Within PBEsol (partly with r2SCAN force constants) + T-matrix and Boltzmann transport, Si-site Fe (Fe_Si) in 4H-SiC [#186] (4H polytype, hexagonal (h) Si site, charge +2, 2 unpaired electrons, no free-carrier scattering, 1e20 defects/cm³, averaged over directions) (remark: the same calculation in r2SCAN missed its lab check on dopants that give free carriers; the defect's scattering is probably a little low; leaves out scattering by the defect's spin or reorientation; from a small supercell, whose images affect the defect strongly; sensitive to a small gap between the defect's levels) is found to have a k_L (T = 300 K, boundary scattering length 20 nm) of 23.8 W/(m K), a k_L (T = 300 K, boundary scattering length 100 nm) of 50.8 W/(m K) and a k_L (T = 300 K, boundary scattering length 1000 nm) of 104 W/(m K).
Se on O's site in bixbyite In2O3 [Ia-3] (charge +4, Se relaxed off the site, like an interstitial beside a vacancy, no free-carrier scattering) was studied in HSE06 (partly with r2SCAN force constants) + T-matrix and Boltzmann transport (remark: the same calculation in r2SCAN missed its lab check on dopants that give free carriers; the defect's scattering is probably a little low; rough, as it's largely extrapolated to long waves), where its κ_L at 300 K with 1 × 10²¹ defects/cm³ equals 2.83 W/(m K).
Within PBEsol (partly with r2SCAN force constants) + T-matrix and Boltzmann transport, In-site Ce (Ce_In) in ZnInGaO₄ [#160] (ordered model, charge +1, no free-carrier scattering, 1e20 defects/cm³, averaged over directions) (remark: the same calculation in r2SCAN missed its lab check on dopants that give free carriers; the defect's scattering is probably a little low; the real, disordered material conducts heat much less well) is found to have a κ_L (300 K, defect IFC perturbation only) of 21.6 W/(m K).